Calculated properties

crystal, case, theory, remark, "core-level Ir 4f7/2 binding energy (from the Fermi level, calibrated to one measured line) [eV]", core-level Ir 4f7/2 binding-energy shift (relative to the substrate's own line) [eV]
Ir(111) surface with a 1/4 ML (2×2) oxygen overlayer in fcc hollow sites, "surface Ir atom (bonded to 9 Ir, and to O of the adsorbate; 1.2 Å below the adsorbate-free surface's top heavy atom) beside intact adsorbed MoOCl4, coverage 0.98 per nm²", PBEsol ΔSCF on r2SCAN+rVV10 geometries, "its lab check passed, but had no case like this; at best metastable, as a reacted form is lower", 60.47, -0.33